Task: estimate the B2GP-PLYP-D3(BJ)//ωB97X-D3(BJ) result for the reaction HCS(g) → CS(g) + H(g) (remark: not checked against measurements).
Answer: bond dissociation energy at 0 K 2.17 eV

Task: estimate the B2GP-PLYP-D3(BJ)//ωB97X-D3(BJ) result for the reaction C2H2(g) → C2H(g) + H(g) (parent molecule: acetylene) (remark: not checked against measurements).
Answer: bond dissociation energy at 0 K 5.74 eV

Task: estimate the ωB97M-V//ωB97X-D3(BJ) result for the reaction MgHCl(g) → MgH(g) + Cl(g) (remark: not checked against measurements).
Answer: bond dissociation energy at 0 K 4.95 eV

Task: estimate the CCSD(T)//ωB97X-D3(BJ) result for bond scission in a free TiF3(OH) molecule to form TiF3 and OH (remark: not checked against measurements).
Answer: bond dissociation energy at 0 K 4.66 eV